First-principles data

PBEsol gives YScInN₃ in Imm2 an incompressibility of 182 GPa.

PET-OMAD-S+D3(BJ) (machine-learned potential) gives ordered Sb₂Se₁.₅Te₁.₅ in C2/m an incompressibility of 48 GPa.